Computed values

Eu₃Dy₂Si₃ in Cmm2, orthorhombic / r²SCAN / formation energy per atom -0.6 eV/atom
SrCu₂PdO₄ in Ama2, orthorhombic / r2SCAN+U / formation energy per atom -1.4 eV/atom